Formula & Symmetry & System & Functional & Magnetic moment of the rhenium atom in the minimum-energy configuration [μ_B] & Defect-induced volume change upon relaxation, lowest-energy state [Å³] & Nearest rhenium-tantalum separation in the lowest-energy state [Å] & Nearest rhenium-aluminum separation in the lowest-energy state [Å] \\
\hline
Ta2AlC & P6_3/mmc, No. 194 & vacancy-mediated migration of Re, on the Al sublattice, in a pair with one Al vacancy & r²SCAN & 0 & -0.3 & 2.79 & 2.92 \\